crystal; case; method; result
gaseous SnCl2(py); name: dichloro(pyridine)tin; ωB97X-D3(BJ); "Sn–Cl interatomic distance (central atom to ligand) 2.396 Å; Sn–N distance 2.337 Å; angle subtended at Sn by two Cl atoms 96 deg; Cl–Sn–N valence angle 87 deg"
gaseous SnCl3(OtBu); name: (tert-butoxo)trichlorotin; ωB97X-D3(BJ); "Sn–Cl interatomic distance (central atom to ligand) 2.287 Å; Sn–O distance 1.918 Å; smallest ∠(Cl–Sn–Cl) 108 deg; largest angle subtended at Sn by two Cl atoms 109 deg; narrowest Cl–Sn–O angle 106 deg; largest angle subtended at Sn by Cl and O 114 deg"
transition state for formation of Sn(SiH3)Cl and SiH3Cl from SnCl2 and Si2H6 by homogeneous vapor-phase silylation; singlet reaction channel; ωB97X-D3(BJ); "breaking Sn–Cl bond length 2.53 Å; Mayer bond order for the Sn-Cl bond being cleaved 0.57; breaking Si-Si bond distance 2.72 Å; breaking-bond Si-Si bond order (Mayer) 0.48; r(Sn–Si) for the bond being formed 2.73 Å; Mayer's bond order for the nascent tin-silicon bond 0.57"
abstraction TS for SnCl2(g) + SiH3(g) → SnCl(g) + SiH3Cl(g); doublet pathway; ωB97X-D3(BJ); "breaking Sn–Cl bond length 2.60 Å; Mayer bond order for the Sn-Cl bond being cleaved 0.50; r(Si–Cl) for the bond being formed 2.34 Å; Mayer's bond order for the nascent silicon-chlorine bond 0.66"
gaseous SnCl2(OiPr)⁻; singlet, anion of: dichloro(isopropoxo)tin; ωB97X-D3(BJ); "Sn–Cl interatomic distance (central atom to ligand) 2.482 Å; Sn–O distance 2.014 Å; angle subtended at Sn by two Cl atoms 95 deg; Cl–Sn–O valence angle 95 deg"
gaseous SnCl(NH2)3; -; PBE0-D3(BJ); "central-atom-to-ligand Sn-Cl distance 2.356 Å; central-atom-to-ligand Sn-N distance 2.009 Å; central Sn atomic charge from intrinsic atomic orbitals 1.51 e; Bader charge of the central Sn atom 2.14 e"